Calculated properties

r2SCAN predicts that the neutral Nb vacancy in OsW5NbTa2 [C2/m] has a change in total supercell magnetisation on introducing a vacancy of 0.00 Bohr magnetons.